According to r2SCAN, P on Si's site next to a vacancy of Si in HfSiO4 (I41/amd) (in its lowest form at each charge) (remark: the supercell may bias an open shell's anisotropy; not checked against measurements) has a lowest principal value of the force dipole tensor at defect charge q = 0 (positive when it dilates the crystal) of -10.1 eV, a P2 (q = 0), elastic dipole tensor eigenvalue with P1 ≤ P2 ≤ P3 (positive for expansion) of 3.8 eV and a largest principal value of the elastic dipole tensor in charge state 0 (positive for lattice expansion) of 8.1 eV.